rhombohedral NaCoF6 (sodium cobalt fluoride) (R-3), on the lattice of NaIrF6
functional: PBEsol
remark: doubtful: it relaxed to a cell whose proportions differ from the given one's by over 8%
magnetization M: 0.25 μ_B/atom

trigonal CsRb2I3 (cesium rubidium iodide) (P-3m1)
functional: PET-MAD-S 1.6 (machine-learned potential)
ΔE_f: -1.87 eV per atom

GeBi2Se4 (R-3m), at 1.5 GPa
functional: DSH
theoretical smallest valence-to-conduction band gap at the same k-point: 0.649 eV

GeZr3C3Sn (Amm2), on the lattice of GeTa3C3Sn
functional: PET-MAD-S 1.6 (machine-learned potential)
lowest Γ-point phonon frequency excluding acoustic modes (imaginary reported as negative): 51.69 1/cm

β-GaSe (P6_3/mmc), -1% biaxial strain in the (10-10) plane
functional: rVV10
ΔE vs. the undeformed cell: 1.121 meV per atom
direction-averaged in-plane stress σ_ip (positive for tension): -0.724 GPa

orthorhombic Ir3Pd3Ge2Si (Amm2)
functional: OFR2
theoretical E_g: 0.00 eV

tetragonal MgBeZn2O4 (magnesium beryllium zinc oxide) (I-42m)
functional: SevenNet-l3i5 (machine-learned potential)
cell volume per atom: 10.8 Å³/atom

cubic intermetallic CaLiScIn (F-43m)
functional: optB88-vdW
N(E) within ~0.2 eV of E_F: 0.712 states/eV per atom
average v_F: 3.029 10⁵ m/s
isotropic shear modulus μ (Hill approximation): 26.46 GPa
VRH Young's modulus: 65.47 GPa
c11: 61.54 GPa
c12: 31.50 GPa

tetragonal intermetallic ScLa2 (I4/mmm)
functional: PBEsol
density ρ: 5.856 g cm⁻³
mean distance to the closest neighbouring atom: 3.427 Å
a: 3.597 Å
c: 14.15 Å
mean Sc-site bond distance (CN = 8): 3.427 Å

monoclinic SrCaYAgSe4 (P2/m), -0.8% biaxial strain in the (001) plane
functional: PBEsol
ΔE vs. the undeformed cell: 0.913 meV per atom
direction-averaged in-plane stress σ_ip (positive for tension): -0.729 GPa

monoclinic MgMnSe2 (magnesium manganese selenide) (Cm)
functional: HSE06
remark: not the ground state
ΔE_f: -1.22 eV per atom

tetragonal intermetallic MgMoRh2 (P4/mmm)
functional: PBEsol
remark: without LO-TO splitting
top zone-centre optical mode: 294 1/cm